Calculated properties

AgSe3I in Pmna by r2SCAN+rVV10 -> energy separation between the two highest valence bands 0.00 eV
KAg2Zn2Cl7 in R32 by r2SCAN+rVV10 -> formation enthalpy -1.21 eV atom⁻¹
C$_{11}$H$_{11}$N$_3$ in C2, No. 5 by HSE -> computed energy gap 2.82 eV
ScPdPtZn in F$\bar{4}$3m, No. 216 by r²SCAN -> d$_{NN}$(Pd–Zn) 2.74 Å, d$_{NN}$(Pt–Zn) 2.74 Å, d$_{NN}$(Sc–Pd) 2.74 Å
Ra2CrPaO6 in Fm-3m by r2SCAN+U -> cell volume per atom 15.1 A^3/atom
BaAgAuGa$_2$ in Imm2, No. 44 by r²SCAN -> bulk modulus B$_0$ 62 GPa
MgCu$_2$Al in P6$_3$/mmc, No. 194 by r²SCAN -> intensity reflection coefficient at 450 nm 60 %, intensity reflection coefficient at 550 nm 71 %, intensity reflection coefficient at 633 nm 63 %, intensity reflection coefficient at 650 nm 61 %
YRh2Zn3 in Cmcm by r²SCAN -> intensity reflection coefficient at 450 nm 46 %, intensity reflection coefficient at 550 nm 55 %, intensity reflection coefficient at 633 nm 59 %, intensity reflection coefficient at 650 nm 59 %
MgAgAu in Cmcm, No. 63 by r²SCAN -> density of states at the Fermi level 0.24 per eV per atom
Ba$_2$Mg$_2$P$_3$ in C2/m, No. 12 by r2SCAN+rVV10 -> electron effective mass m$_e$* along the b direction 0.28 m₀, electron effective mass at 7° from the normal to the bc plane 1.1 m₀, electron effective mass at 7° from the c axis 3.0 m₀
La$_3$RhGa$_3$Si$_2$ in P$\bar{6}$2m, No. 189 by r²SCAN (remark: metallic, and in good metals electrons carry most of the heat) -> bulk modulus divided by modulus of rigidity 1.90, longitudinal wave velocity 4.47 km s⁻¹, shear-wave speed c$_s$ 2.49 km s⁻¹, Debye-averaged speed of sound 2.77 km s⁻¹, Debye temperature 295 K, minimum lattice contribution to the thermal conductivity 0.67 W/mK
Cu$_5$SiSb in P4/mmm, No. 123 by r²SCAN -> d$_{NN}$(Cu–Si) 2.37 Å, nearest-neighbour Cu–Cu distance 2.52 Å, d$_{NN}$(Cu–Sb) 2.69 Å
Y$_5$Pt$_3$ in P6$_3$/mcm, No. 193 by r²SCAN -> density of states at the Fermi level 0.90 per eV per atom
C$_{12}$H$_{11}$Cl$_2$MnN$_5$O in Cc, No. 9 by r2SCAN+rVV10 -> principal component of the electric field gradient at the manganese site 2.54 ×10²¹ V/m², quadrupole asymmetry parameter for manganese 0.69, magnitude of the Mn quadrupole coupling constant 20.3 MHz, maximum manganese nuclear quadrupole resonance (NQR) frequency 5.65 MHz, principal component of the electric field gradient at the oxygen site -13.0 ×10²¹ V/m², quadrupole asymmetry parameter for oxygen 0.54
Zr$_3$Ti in Imm2, No. 44 by r²SCAN -> density of states at the Fermi level 0.93 per eV per atom
Ti$_5$Tc$_4$Cu in P4/mmm, No. 123 by r²SCAN -> Im ε$_{inter}$ at ħω = 3 eV 28, Im ε$_{inter}$ at ħω = 5 eV 13